Calculated properties

When Mg- and Ta-codoped o-Hf₀.₅Zr₀.₅O₂ (Pca2₁), Mg at 6.25% and Ta at 12.5% of the cation sublattice (mechanically free, single SQS configuration Hf₁₃Zr₁₃Ta₄Mg₂O₆₄, uniform polarization flip, spacer layers turn polar and polar layers turn into spacers) is calculated with PBEsol (remark: not checked against measurements; another path to the same state is lower), the polarization switching barrier is 69.6 meV per formula unit.
When an O atom (bonded to 1 In and 2 Ga; 2.48 Å from the defect) at an O vacancy holding one H (charge -1; as H on metal; the missing O was bonded to 2 In and 1 Ga; nearest metals Ga at 1.5 Å, In at 1.8 Å, In at 2.3 Å, Ga at 3.0 Å and Ga at 3.3 Å) in a-InGaO (In:Ga = 1:1) is calculated with LAK on r2SCAN geometries (remark: such values missed their lab check; a learned potential made the glass; it may ionize in a larger cell; metals trap two of the electrons, and in HSE06 such forms are almost never as stable as charge +1), the C_Q(¹⁷O) is 3.57 MHz.
When the Ga-N pair (Ga_In–N_O) in bixbyite indium oxide [Ia3̄, #206] (charge +2, spin 1/2, on the In site with 6 O at a mean 2.19 Å, about C1 symmetry, nucleus: In with 6 O at 2.13 to 2.34 Å, 3.32 Å from the atom with the most spin) is calculated with HSE06, the e²Qq/h of ¹¹⁵In is 192 MHz, the η_EFG is 0.38, the spin density integrated over the atom's Voronoi cell is 0.010 electrons, the s-projected spin magnetization within the atom's PAW sphere is 0.003 electrons, the atomic p spin population ρ_p (PAW sphere) is 0.005 electrons and the d contribution to the site's PAW-sphere spin magnetisation is 0.004 electrons.
When the reaction Ir(acac)3* → Ir(CH3C(O)CC(CH3)O)(acac)2* + H* on Ir(211) precovered with 5.5 H per nm² (1.82 nm² cell, acac: acetylacetonate) is calculated with harmonic transition-state theory on rev-vdW-DF2 (remark: this method missed its lab check on clean surfaces' barriers; may be too fast, as any rise to the separated fragments isn't counted), the log10 of the forward rate coefficient in s⁻¹ at 200 °C is 4.9, the log10 of the forward rate coefficient in s⁻¹ at 300 °C is 6.4 and the log10 of the forward rate coefficient in s⁻¹ at 400 °C is 7.5.
When a neutral P atom on N's site in clean GaN(0001̄) with a 2×2 Ga-adatom reconstruction (surface cell area 1.05 nm²) is calculated with r2SCAN+rVV10 (remark: this method missed its lab check), the E_seg from atomic layer 5 to a surface-layer site carrying an adatom (negative if favourable) is -1.81 eV, the threefold-site surface segregation energy relative to the fifth atomic layer (negative if favorable) is -1.57 eV and the segregation energy, E(atomic layer 3) − E(atomic layer 5) is -1.30 eV.
We ran r2SCAN+rVV10 on perovskite BaZrO₃ with 2 La substituting for Ba and 1 Ba vacancy per 8 formula units (min-energy config. found, stress = 0, SG Pm) (remark: not checked against measurements) and found that its average La bond length is 2.681 angstrom, its shortest La–X bond (X = any bonded atom) is 2.487 angstrom, its La effective coordination number is 9.3, its maximum lanthanum offset with respect to its site in the ideal structure is 0.18 angstrom, its average Ba bond length is 2.881 angstrom and its shortest Ba–X bond (X = any bonded atom) is 2.662 angstrom.
We ran ωB97M(2) with measured sublimation enthalpies on the reaction Cu(P(CH3)3)Cp(g) + 1/2 chd(g) → Cu(s) + 1/2 C6H6(g) + CpH(g) + P(CH3)3(g) (chd: 1,3-cyclohexadiene) (remark: the same calculation in ωB97M-V missed its lab check) and found that its enthalpy of reaction at 298 K is 0.16 eV.
We ran r2SCAN+rVV10 on the band of the bend of OH bonded to Ge (the higher in wavenumber of 2 such; one mode per cell) at the reacting site after the step Ge-O-H* + Hf(NMe2)4 → Ge-O-Hf(NMe2)3* + HNMe2 (earlier: GeCl4 binds at O-H and loses Cl as HCl, then H2O replaces the grafted group's Cl with OH, releasing HCl (three times)) on α-cristobalite SiO₂(101) surface with 4.9 single silanol groups per nm² (1.6 nm² supercell) (remark: not checked against measurements; the product may have lower forms) and found that its IR intensity per cell with the field normal to the surface is 6.0 km/mol.
When a parallel bilayer of Bi2Se3 in AbCaB AbCaB stacking (registry given bottom first, anions in caps) is calculated with optB86b-vdW (remark: not checked against measurements; sensitive to the choice of valence shells), the energy relative to AbCaB CaBcA stacking is 38.14 meV per unit cell and the perpendicular distance between facing atomic planes of neighbouring layers is 2.905 angstrom.
We ran r2SCAN on r2SCAN+rVV10 geometries on an F atom (bonded to B, and to W of the surface; one of 3 alike) of intact adsorbed BF3 on bare W(110) (coverage 0.88 per nm²) and found that its Q_Bader of F (ground state) is -0.84 e, its Bader charge on F in the core-hole state, including the charge of the hole is -0.09 e, its change in adsorbate Bader electron population from the ground state to the core-hole state (overestimates electron transfer) is 0.48 and its highest minus lowest initial-state F 1s core-level shift (CLS) among like atoms is 0.25 eV.
When the reaction AlFI2* → AlI2* + F* on Al-terminated D023-ZrAl3(110) is calculated with r2SCAN+rVV10//rev-vdW-DF2 (remark: the same calculation in rev-vdW-DF2 missed its lab check), the forward activation barrier from the adsorbed reactant is 0.54 eV and the saddle-point energy with respect to the gaseous reactant is -2.24 eV.
When Re on Sn's site in cassiterite (SnO2) (net spin 1 μB at charge +2 and 2 μB at charge +1) is calculated with r2SCAN + one-dimensional multiphonon theory with HSE06 coupling (remark: depends on where the coupling is taken; such values missed their lab check badly, and real capture can be far faster), the hole capture cross section by direct multiphonon emission at 300 K for the defect in charge state +1 is 3.5e-19 cm².
We ran DD-r2SCAN on Ti-site Tc (Tc_Ti) in rutile titanium dioxide [P4₂/mnm, #136] (spin-polarized, total moment 2 μB at charge state +1 and 3 μB at charge state 0) (remark: depends on the cell's size) and found that its mass-weighted displacement ΔQ between charge states +1 and 0 is 3.31 amu^½ Å and its largest atomic displacement between the +1 and 0 charge states is 0.14 angstrom.
When the Rh(C₂H₄)₂(acac) adsorbate on Rh(111) in the presence of 5.1 pre-adsorbed C₂H₅ per nm² (1.57 nm² cell, acac: acetylacetonate) is calculated with rev-vdW-DF2 (remark: this method missed its lab check on clean surfaces), the E_ads (negative if bound) is -0.69 eV.
When a top Cr atom (originally bonded to 5 F) carrying 1 Me2amd (the surface has 1 F fewer; Me2amd = N,N'-dimethylacetamidinate) on (011̄2) CrF₃ at the fivefold site (surface unit cell of 1.27 nm²) is calculated with r2SCAN+rVV10, the Bader charge of the Cr atom is 2.01 e, the total Bader charge on the ligands is -0.29 e, the outward displacement Δz of the chromium atom is 0.15 angstrom, the shortest Cr-surface bond distance, d_min is 1.89 angstrom and the number of bonds still linking the Cr atom to the surface is 5.
When the reaction Si-H + HBr → Si-Br + H2 of one molecule with one Si-H bond in Si₄₀C₄₄H₆₀ model of a-SiC:H at 42 at% H (avg. over 3 typical bond sites) is calculated with r2SCAN+rVV10 (remark: this method missed its lab check on reaction energies; the glass is a bond-switching model; at some sites it includes a lasting rearrangement of the glass), the reaction energy ΔE (from the isolated molecule and bare glass, byproduct released as gas, negative if favorable) is -0.14 eV.